First-principles data

Si-N bond breaking in silicon nitride (modeled by the cluster Si(NHSiH3)F2-NHSiH3) by an aqueous F⁻/NH4⁺ etchant, 1 M pre-complexed etchant, +3 explicit H2O, associative route; ωB97M-V/SMD//B3LYP-D4 (remark: this method missed its lab check); electronic energy of the third intermediate relative to the separated reactants (adduct): -48.1 kJ/mol; electronic energy of the fourth transition state relative to the separated reactants (Si-N breaks): -26.1 kJ/mol; electronic energy of the product complex relative to the separated reactants: -107.0 kJ/mol
aqueous Hf(OH)3-OHf(OH)3 + H3PO4 reaction (Hf–O cleavage, HfO2 cluster model), +1 explicit H₂O, etchant 1 mol/L, metal coordinates the incoming group first; ωB97M-V/SMD//B3LYP-D4 (remark: this method missed its lab check; includes the metal's uptake of water; the metal may hold too few waters; forms with a further bridge, which can be much lower, were left out); electronic energy of the third intermediate relative to the separated reactants (with the bond whole and a new group other than water on the metal): -191.7 kJ/mol; electronic energy of the fourth transition state relative to the separated reactants (Hf-O breaks): -154.8 kJ/mol; electronic energy of the product complex relative to the separated reactants: -152.6 kJ/mol
aqueous cleavage of the Si-Si bond of Si(OH)F-Si on an edge of a ten-atom cage cut from silicon and capped with H, as on a (100) face (a cluster model of silicon) by acid hydrolysis with H3O⁺, 3 additional explicit H₂O, etchant at 1 mol L⁻¹, associative reaction path; ωB97M-V/SMD//B3LYP-D4 (remark: this method missed its lab check; probably too high, as the hydronium must stay beside the bond); electronic energy of the third intermediate relative to the separated reactants (with the bond broken and a new group on the center): 41.0 kJ/mol; electronic energy of the fourth transition state relative to the separated reactants (2 H transfers): 48.2 kJ/mol; electronic energy of the product complex relative to the separated reactants: -112.7 kJ/mol
aqueous cleavage of the Si-As bond of SiH2(OH)-AsH2 (a cluster model of arsenic-doped silicon) by HF with H3O⁺, 1 M pre-complexed etchant, +3 explicit H2O, associative route; ωB97M-V/SMD//B3LYP-D4 (remark: this method missed its lab check); electronic energy of the third intermediate relative to the separated reactants (adduct): -30.0 kJ/mol; electronic energy of the fourth transition state relative to the separated reactants (Si-As breaks): -30.5 kJ/mol; electronic energy of the product complex relative to the separated reactants: -119.7 kJ/mol